Au1 Cu2 Pt2 [Cmmm] | r2SCAN | mean interband ε2 from 800 to 2500 nm 44
NiSi2P3 [Imm2] | r2SCAN | mean interband ε2 from 800 to 2500 nm 11
Sc3HfRh2 [Pmc21] | r2SCAN | mean interband ε2 from 800 to 2500 nm 33
ordered Zr$_{0.5}$Ti$_{0.5}$B$_2$ [Immm] | r2SCAN | mean interband ε2 from 800 to 2500 nm 33
Sc2CuAg [P4/mmm] | r2SCAN | mean interband ε2 from 800 to 2500 nm 18
Al8 Ni4 Y1 [I4/mmm] | r2SCAN | mean interband ε2 from 800 to 2500 nm 37
TiGeSi [Cmcm] | r2SCAN | mean interband ε2 from 800 to 2500 nm 27
Bi4 Mg4 Ni5 [R3m] | r2SCAN | mean interband ε2 from 800 to 2500 nm 23
Ag8 Sr1 Zn4 [I4/mmm] | r2SCAN | mean interband ε2 from 800 to 2500 nm 42
Fe3 In2 S2 [R-3m] | r2SCAN | mean interband ε2 from 800 to 2500 nm 27
I1 La4 Rh2 [R-3m] | r2SCAN+rVV10 | mean interband ε2 from 800 to 2500 nm 26
Nb2ZnIn [I4/mmm] | r2SCAN | mean interband ε2 from 800 to 2500 nm 33